DFT results

According to rVV10, Si2H7NS (space group Cc) (+1.5% biaxial strain in the (001) plane) has an atomic volume of 12.5 Å^3/atom.
At the PET-OMAD-S (machine-learned potential) level, As3 In7 P3 Sb1 (space group Imm2, No. 44) shows an atomic volume of 27.8 Å^3/atom.
At the r2SCAN+SOC level, Au1 Cd4 In2 Ir1 (space group P-6m2, No. 187) shows an atomic volume of 20.7 Å^3/atom.
At the PET-OMat-S (machine-learned potential) level, Sr2UCoO6 (space group Fm-3m) shows an atomic volume of 14.2 Å^3/atom.
According to GGA-PBEsol, YCr2Si2 (space group I4/mmm) (+1% biaxial strain in the (001) plane) has an atomic volume of 15.9 Å^3/atom.
According to r2SCAN+rVV10, Cl4 H2 Sn2 (space group P2_1/c, No. 14) (-1% (001) biaxial strain) has an atomic volume of 24.5 Å^3/atom.
At the PET-OMat-S (machine-learned potential) level, Cl6 Cr1 Rb1 V1 (space group P-31c, No. 163) shows an atomic volume of 28.7 Å^3/atom.
According to r²SCAN, Ca2 O4 V1 (space group I4/mmm, No. 139) has an atomic volume of 11.8 Å^3/atom.